Computed values

With r2SCAN meta-GGA, we obtain for a Ga atom (bonded to 4 O; 2.79 Å from the defect) at an O vacancy holding one H (charge -1; as H on metal; the missing O was bonded to 2 In and 2 Zn; nearest metals In at 1.7 Å, Zn at 1.8 Å, In at 2.1 Å, Zn at 2.3 Å and Ga at 3.4 Å) in a-InGaZnO4 (low density, 5.24 g/cc) (remark: not checked against measurements; a learned potential made the glass; it may ionize in a larger cell; metals trap two of the electrons, and in HSE06 such forms are almost never as stable as charge +1; without the cell's charged background, about 0.2 eV higher per unit of positive charge; with the core hole its sign may differ) an initial-state Ga 1s core-level shift (CLS) from the mean Ga binding energy in the defect-free film of -0.09 eV and a Ga 1s binding energy shift in the initial-state approximation, relative to the same atom without the defect of -0.15 eV.